1. substitutional C at the Si site near the interface between SiO2 and the polar faces of 4H-SiC, 3.8 Å into the 4H-SiC from interface 2, the C face, (000-1), of 4H-SiC against SiO2, at a site bonded to 4 C: r2SCAN meta-GGA (remark: one site in one model; shallow levels aren't counted) stable charge across the gap of 4H-SiC 0.00 e